Ba9Hf7O21(OH)4 (#1) / HSE06 / calculated band gap: 4.99 eV
Li3MgNi4O8 (#10) / r2SCAN / calculated band gap: 0.00 eV
LiWCl6 (#146) / HSE06 / calculated band gap: 1.15 eV
SrTa2O6 (#60) / HSE06 / calculated band gap: 6.00 eV [observed: SrTa2O6 (orthorhombic, Pnma): band gap = 4.4 eV]
Cs2MnI6 (#225) / r2SCAN+U / calculated band gap: 0.00 eV
CoNiGa2 (#225), no spin / r2SCAN / calculated band gap: 0.00 eV
Cs3LaF6 (#163) / HSE06 / calculated band gap: 7.73 eV
Li4GeO4 (#63), start: r²SCAN / GW (G0W0 from r2SCAN) / calculated band gap: 7.69 eV